Calculated properties

[ωB97M-V/SMD//B3LYP-D4] second saddle point on the path by which water cleaves the In–As bond of the InAs model compound In(OH)2(H2O)-AsH2 in aqueous solution, 4 further explicit waters, in pure water, hydrolysis; at this point: In-As breaks: In-As Wiberg bond order (bond to the leaving group) = 0.15, intrinsic atomic orbital charge on the central In = 1.53 e, intrinsic atomic orbital charge on the leaving As = 0.16 e
[ωB97M-V/SMD//B3LYP-D4] the intermediate in the aqueous cleavage of the In-As bond of In(OH)2(H2O)-AsH2 (a cluster model of InAs) by water, no further explicit waters, etchant at 1 mol/L, hydrolysis; at this point: with the bond whole and no new group other than water on the metal: In-As Wiberg bond order (bond to the leaving group) = 0.47, intrinsic atomic orbital charge on the central In = 1.47 e, intrinsic atomic orbital charge on the leaving As = 0.28 e